Q: What does r2SCAN+rVV10 give for the reaction Si-C + H2O → Si-OH + H-C of one molecule with one Si-C bond in hydrogenated amorphous silicon carbonitride (SiCN:H) with 39% H (modelled as Si36N22C28H54) (at one 1.92 Å bond picked for a low transition state, with the attacked Si bonded to 2 N and 2 C, and the leaving C to 1 H and 3 Si at angles of 93°, 102° and 146° to the bond) (remark: not checked against measurements; the glass is a bond-switching model)?
A: The encounter complex energy relative to the infinitely separated molecule and glass is -0.42 eV.

Q: What does binary-encounter-Bethe (BEB) theory on Hartree-Fock orbitals with an ωB97M-V threshold give for gaseous AcOEt (name: ethyl acetate) (remark: not checked against measurements)?
A: The E(σ_max) for electron-impact ionization is 86 eV.

Q: What does optB88-vdW//rev-vdW-DF2 give for AlH(CH3)F* → AlHF* + CH3* on Al/Ir-terminated IrAl(110) (remark: the same calculation in rev-vdW-DF2 missed its lab check; a bond is so stretched that an adsorbate may be little more than its pieces)?
A: The activation energy from the adsorbed reactant is 1.03 eV.

Task: estimate the scalar-relativistic r2SCAN result for an isolated pair of neutral Tc and Ba atoms (lowest electronic state found, relative to the separate atoms) (remark: not checked against measurements; r2SCAN's free Tc atom has a configuration that isn't the lowest in CCSD(T)).
Answer: energy relative to the separated atoms at R = 1.8 Å 3.932 eV, energy relative to the separated atoms at R = 2 Å -0.166 eV and energy relative to the separated atoms at R = 2.2 Å -1.555 eV

Q: What does optB88-vdW//rev-vdW-DF2 give for the reaction Rh(acac)(CO)2* → Rh(CO)2* + acac* on Rh(111) precovered with 23.5 B per nm² (1.57 nm² cell, acac: acetylacetonate) (remark: the same calculation in rev-vdW-DF2 missed its lab check on clean surfaces' barriers; the layer has a lower arrangement that the search missed; the saddle has no imaginary mode on a rigid slab; the surface itself rearranges; the search may have missed a lower arrangement of the layer)?
A: The TS energy vs. gas-phase reactant is -1.73 eV.

Task: estimate the LAK ΔSCF on r2SCAN geometries result for an O atom (neighbours Zn at 2.00 Å (which has 4 O), Zn at 2.03 Å (4 O), In at 2.08 Å (4 O), In at 2.20 Å (5 O); 2.93 Å from the defect) at an O vacancy (charge 0; the missing O was bonded to 2 In and 2 Zn; nearest metals Zn at 1.8 Å, In at 1.9 Å, Zn at 2.2 Å, In at 2.5 Å and In at 2.9 Å) in amorphous In-Ga-Zn-O (In:Ga:Zn = 2:1:2) (remark: not checked against measurements; a learned potential made the glass; it may ionize in a larger cell).
Answer: O 1s core-level shift (CLS) from the mean O binding energy in the pristine film 0.43 eV

Q: What does DD-PBE0 give for H interstitial in 1:1:2 (In:Ga:Zn) amorphous In-Ga-Zn oxide (remark: a learned potential made the glass; the activation energy is too high, to judge by measurements)?
A: The sample-to-sample σ of the long-range E_m referenced to the deepest site, q = +1 is 0.15 eV.

Task: estimate the ωB97M-V//ωB97X-D3(BJ) result for the gas-phase dissociation Ta(OMe)⁻ → Ta⁻ + OCH3 (remark: not checked against measurements; an atom's spin-orbit lowering may be too small).
Answer: fragmentation energy at 0 K 4.73 eV

Task: estimate the RPBE//r2SCAN+rVV10 result for the reaction Hf* + 4 Cl* + N2H4(g) → Hf vacancy + HfCl4(N2H4)(g) at a top Hf atom (originally bonded to 4 O and 3 Cl) on chlorinated m-HfO2(-111), Cl areal density 9.2 × 10¹⁴ cm⁻² (surface area of 1.31 nm² per cell) (remark: not checked against measurements; includes the strain of a crowded layer; may include a rearrangement of the surface).
Answer: overall reaction energy per removed atom -3.06 eV

Task: estimate the PBEsol result for interstitial H in a W(110)/m-HfO2(010)/W(110) stack (2.0 Å from the outermost atomic plane of the electrode at interface 1, 9.4×10¹³ cm⁻²) (remark: one site in one model; only its sign was checked against measurements).
Answer: electron Schottky barrier shift (positive if the effective work function rises) 0.01 eV

Q: What does r2SCAN+rVV10 give for one NH3 molecule in H12Si108 model of a-Si:H with 10% H (bottleneck of a single cell, Si12 ring, center 2.25 Å from nearest unperturbed host atom, min. contact H–H 1.79 Å) (remark: a learned potential made the glass; bonds of the glass change; for the intact gas, which may also react with the glass; another electronic state may be lower; a lower path may be missing)?
A: The diffusion jump length λ is 4.4 Å, the largest net host-atom displacement for the hop across the barrier is 2.3 Å, the saddle-point energy of that single hop relative to its higher-energy endpoint (lower-precision settings) is 2.32 eV and the single-hop migration barrier from the deeper site (coarser settings) is 2.83 eV.

Task: estimate the DD-RSH-CAM result for substitutional boron on the oxygen site (B_{O}) in hafnium(IV) silicate (space group I4_1/amd, #141) (remark: a charge may not be stable).
Answer: transition level ε(3+/2+) measured from the VBM 4.86 eV, transition level ε(3+/2+) measured down from the CBM 4.00 eV, transition level ε(2+/+) measured from the VBM 4.99 eV and transition level ε(2+/+) measured down from the CBM 3.87 eV